Computed values

Task: estimate the PET-MAD-S 1.6 (machine-learned potential) result for Cu3Ca2 in P-3m1.
Answer: elastic tensor component C44 11.30 GPa, νH 0.284, polycrystalline longitudinal elastic wave velocity vl 4.140 km s⁻¹, polycrystalline transverse sound velocity 2.273 km s⁻¹ and θD from elastic constants 261.8 K

Task: estimate the MACE-MPA-0 (machine-learned potential) result for TiInK2Cl6 in R-3.
Answer: elastic tensor component C44 6.19 GPa, maximum zone-centre vibrational frequency of the computational cell 245.2 cm⁻¹, νH 0.358, polycrystalline longitudinal elastic wave velocity vl 3.234 km s⁻¹, polycrystalline transverse sound velocity 1.519 km s⁻¹ and θD from elastic constants 162.6 K